{"formula": "Mn_5 on TiN(111):NH, with NH in all sites of the next N layer", "xc": "r²SCAN+rVV10", "remark": "an idealized termination; this method missed its lab check; reactions weren't searched for, so a lower one may exist", "energy of a surface-bond-breaking form relative to the ground-state intact form [eV]": -3.80}